Calculated properties

Si dangling bond bonded to two C atoms and one N atom near the interface between nitrided SiO$_{2}$ and 4H-SiC(11-20), 0.6 Å into the 4H-SiC from interface 1, total charge 0, reaction: Si-F + H2O → Si-OH + HF
functional: RPBE
remark: one path at one site in one model; an end point may not be fully relaxed; the reactants have a lower arrangement; not checked against measurements
reactant-state energy measured from the neutral passivated site and a gas-phase H2O molecule at infinite separation: 1.17 eV